Compound	Space group	System	Functional	Remark	Result
the reaction Ir(cyclo[C(CH2)CHCHCHCH])(cod)* → Ir(cod)* + cyclo[C(CH2)CHCHCHCH]* on Ir(100)	-	cod: 1,5-cyclooctadiene	harmonic transition-state theory on RPBE//rev-vdW-DF2	-	base-10 logarithm of the per-site reverse rate constant in s⁻¹ at 300 °C and unit coverages -3.2
In-Ga-O in the amorphous phase (In:Ga at. ratio 3:1)	-	O atom (bonded to 3 In and 1 Ga; 2.43 Å from the defect) at an O vacancy (charge 0; the missing O was bonded to 2 In and 2 Ga; nearest metals Ga at 1.5 Å, Ga at 1.7 Å, In at 2.5 Å, In at 2.7 Å and In at 3.6 Å)	r2SCAN	such values missed their lab check; a learned potential made the glass	C_Q(¹⁷O) -2.98 MHz; quadrupolar asymmetry parameter η_Q 0.50
WCl5 adsorbed on fluorinated bixbyite Y2O3(111), with 3.1 bridging F per nm²	-	coverage 0.52 per nm², intact	r2SCAN+rVV10	not checked against measurements	adsorbate binding energy E_b (more negative = stronger binding) -3.50 eV
amorphous In-Ga oxide (In:Ga = 1:5)	-	mean spectrum of 8 random O atoms, defect-free, quenched sample 7, 1 eV broadening, energy scale calibrated to ZnO's measured peak	r2SCAN with a full core hole	such values missed their lab check; a learned potential made the glass	X-ray absorption onset E_onset at the O K edge (0.25 Mb criterion) 532.47 eV; center of mass of the O K-edge XAS spectrum between 528 and 548 eV 538.96 eV; 1st peak energy in O K-XANES (of 2 peaks) 534.7 eV; O K-edge absorption peak energy (2nd of 2 peaks) 538.0 eV
the reaction SiH2I2* → SiH2I* + I* on Si-terminated IrSi(011) (axes b < a < c) precovered with 7.6 Si per nm²	-	1.57 nm² cell	harmonic transition-state theory on RPBE//rev-vdW-DF2	DFT didn't follow the whole path	log10 of the reactive sticking probability at 300 °C -9.3
dimolybdenum carbide (Mo2C)	Pbcn	vacancy-mediated migration of Ge, on Mo's site, paired with a vacancy of Mo, axes a < c < b	r2SCAN	this method missed its lab check	activation energy of diffusion at a fixed vacancy concentration 2.29 eV
SiMe2(NMe2)2 adsorbed on θ-TaN(0001), with a full layer of NH in the places of the next N	-	coverage 1.12 per nm², intact	rev-vdW-DF2	not checked against measurements; an idealized termination	adsorbate binding energy E_b (more negative = stronger binding) -0.54 eV
ferroelectric Pca2_1 HfO2(111) film sandwiched between Ru(0001) electrodes under short-circuit conditions	-	6 cation planes thick, hcp Ru strained to fit the film, abrupt single-domain model, polarization counted from cubic fluorite, with 1/2 O removed for each outermost cation at its top interface, polarized toward the top interface, at the interface that the polarization points away from	r2SCAN+rVV10	not checked against measurements	surface density of contacts between the film's O and the electrode's Ru 11.1 per nm²; shortest O(film)–Ru(electrode) distance 1.98 angstrom; interatomic distance averaged over O(film)···Ru(electrode) contacts 2.21 angstrom; surface density of contacts between the film's Hf and the electrode's Ru 33.4 per nm²; shortest Hf(film)–Ru(electrode) distance 2.95 angstrom; interatomic distance averaged over Hf(film)···Ru(electrode) contacts 3.43 angstrom